Ag2Cu4As2Se3S5 (Cm)
functional: PBEsol
energy of mixing from AgCu2AsS4 and AgCu2AsSe4 in the I-42m structure: 4.873 meV/atom

AgCu2AsSe3S (Cm)
functional: MACE-MPA-0 (machine-learned potential)
energy of mixing from AgCu2AsS4 and AgCu2AsSe4 in the I-42m structure: 0.934 meV/atom